| formula | space group | system | functional | remark | result |
|---|---|---|---|---|---|
| P2S3 | P21/c | on the lattice of As2S3 | r²SCAN+D3(BJ) | - | calculated smallest direct gap 2.403 eV |
| HgSnAs | C2, No. 5 | - | WC | - | density of states within about 0.2 eV of the Fermi level 0.389 states/eV per atom |
| silicon diselenide (SiSe2) | Ibam, No. 72 | -1.5% uniaxial strain along [100] | rev-vdW-DF2 | doubtful: it relaxed to a cell whose proportions differ from the given one's by over 8% | mean electron effective mass 0.58 electron masses |
| MnCu4Hg5 | P4/mmm, No. 123 | +2.4% biaxial strain in the (001) plane, other dimensions held | vdW-DF2 | - | calculated band gap 0.0 eV |